Simulation summary

1. gaseous AsO2Cl, name: chlorodioxoarsenic: ωB97X-D3(BJ) As–O distance (center to ligand) 1.596 Å, interatomic distance d(As-Cl) 2.106 Å, smallest Cl–As–O bond angle 112 deg, largest ∠Cl–As–O 113 deg, ∠O–As–O 135 deg